DFT (r2SCAN) predicts that TaOs3Be8 [P3m1] has a mean Bader basin volume (Ta) of 13.1 Å³, a mean Bader basin volume (Os) of 26.2 Å³ and a mean Bader basin volume (Be) of 2.5 Å³. DFT (r2SCAN) predicts that DyTa7O19 [P-6c2] has a bulk modulus of 203 GPa. DFT (r2SCAN) gives Ga4Co4Y3 [I-43m] a formation energy of -0.41 eV per atom. DFT (r2SCAN) predicts that Ba3Pt7In2 [R-3m] (remark: metallic, and in good metals electrons carry most of the heat) has a bulk over shear modulus of 2.53, a longitudinal sound speed of 3.52 km/s, a transverse sound speed of 1.79 km/s, a mean sound speed of 2.01 km/s, a Debye temperature of 215 K and a minimum lattice thermal conductivity of 0.51 W/(m K). DFT (r2SCAN) gives SnIr5Ca2Si2 [P4/mbm] a plasma frequency of 3.58 eV, a rms Fermi velocity of 5.89 ×10⁵ m/s, a resistivity times mean free path of 23.8 ×10⁻¹⁶ Ω m², a lowest plasma frequency of 2.43 eV, a highest plasma frequency of 5.18 eV and a resistivity times mean free path along best axis of 12.4 ×10⁻¹⁶ Ω m². DFT (r2SCAN) gives V2K4O5Se2 [C2/m] a distance to the next valence band of 0.25 eV. r²SCAN+U predicts that CeTlK2Cl6 [P21/c] has a magnetisation of 0.035 T. r²SCAN+rVV10 gives Bi2InZr [P4/mmm] a reflectance (450 nm) of 50 %, a reflectance (550 nm) of 58 %, a reflectance (633 nm) of 64 % and a reflectance (650 nm) of 64 %. DFT (r2SCAN) gives TiEuF6 [Fm-3m] a mean Bader charge (Eu) of 1.94 e, a mean Bader charge (Ti) of 2.48 e and a mean Bader charge (F) of -0.74 e. DFT (r2SCAN) predicts that LaRh2GaAs [P4/nmm] has a resistivity times mean free path along worst axis of 17.0 ×10⁻¹⁶ Ω m². r²SCAN shifted to the HSE06 gap predicts that NdSO4Cl [P21/c] has a refractive index at long wavelengths of 1.78, an electronic permittivity of 3.16, a refractive index at 589 nm of 1.80, a birefringence at long wavelengths of 0.030, a birefringence at 589 nm of 0.032 and a Abbe number of 53. r²SCAN+rVV10 predicts that TlLi2AsBr6 [R-3] has an energy above hull of 38 meV/atom, a cohesive energy of 2.80 eV/atom, a density of 4.28 g/cm³ and a formation energy with spin-orbit coupling of -1.022 eV/atom.